Computed values

Ag5PO4F2 [Amm2], +3% [100] uniaxial strain / B3LYP / theoretical electronic band gap: 1.97 eV
Cd2Hg2Te3S [P1] / GGA-PBEsol (remark: doubtful: it relaxed to a cell whose proportions differ from the given one's by over 8%) / theoretical electronic band gap: 0.00 eV
Ba6Ni5O15 [R32] / HSE / theoretical electronic band gap: 2.41 eV
RbNbO3 [P4mm] / DD-RSH-CAM / theoretical electronic band gap: 4.53 eV